Calculated properties

HSE06 on r2SCAN+rVV10 geometries run on wurtzite CaO with 4 Zn for Ca in 16 formula units, one quasi-random cell, stress-free, space group P1 (remark: not checked against measurements; the wurtzite cell's phonons weren't tested) finished: computed band gap = 4.2 eV
DD-PBE0 on r2SCAN+rVV10 geometries run on Ga/Cl co-substituted rutile TiO2 (1 Ti-site Ga and 1 O-site Cl per 16 f.u.), lowest-energy arrangement identified, zero stress, space group Cm (No. 8) (remark: not checked against measurements; the rutile cell can't hold a distortion that may lower it) finished: computed band gap = 3.2 eV
HSE06 on r2SCAN+rVV10 geometries run on alpha-PbO2-type polymorph of TiO2 with 1 lutetium and 1 tantalum co-substituted for titanium in every 16 formula units, lowest in energy of the arrangements tried, cell shape and volume relaxed, space group P1 (remark: not checked against measurements; the α-PbO2-type cell's phonons weren't tested; 4f levels left out) finished: computed band gap = 4.3 eV
HSE06 on r2SCAN+rVV10 geometries run on zinc blende AlN with Be on 12.5% of the cation sites and Hf on 12.5% of the cation sites, stress-free, one quasi-random Al36Be6Hf6N48 cell (remark: this method missed its lab check) finished: computed band gap (counting any defect levels) = 3.6 eV
HSE06 on r2SCAN+rVV10 geometries run on La–Y co-doped polar o-phase HfO2 (Pca2_1) with La on 3.12% and Y on 3.12% of cation sites, compensated by vacancies on 1.56% of O sites, zero stress, single Hf30LaYO63 SQS, lowest-energy unconstrained switching path found, 32 f.u. reversed finished: computed band gap (at the transition state) = 5.2 eV
DFT (LDA) run on cation-codoped polar orthorhombic HfO2 containing Mg (3.12% of cation sites) and Nb (6.25% of cation sites), zero pressure, one Hf29Nb2MgO64 SQS (remark: not checked against measurements) finished: computed band gap (counting any defect levels) = 3.1 eV
DD-PBE0 on r2SCAN+rVV10 geometries run on rocksalt MgO with 2 Ti_Mg and 2 V_Mg per 16 f.u., energetically most favorable arrangement found, stress-free cell (C2/m) (remark: not checked against measurements) finished: computed band gap = 5.6 eV
DFT (LDA) run on KNbO3 in its perovskite form, film orientation: (111), biaxial strain: 0%, SG: R3m (remark: not checked against measurements; functionals give different space groups) finished: computed band gap = 1.9 eV